Calculations on tetragonal Mo$_2$CrPtN (P4/mmm, no. 123) with MACE-MPA-0 (machine-learned potential) yield a frequency of the lowest Γ-point optical mode (negative values denote imaginary frequencies) of 90.94 cm^-1. With MACE-MPA-0 (machine-learned potential), we obtain for tetragonal Al$_2$GeO$_2$ (I4/mmm, no. 139) a frequency of the lowest Γ-point optical mode (negative values denote imaginary frequencies) of -98.39 cm^-1.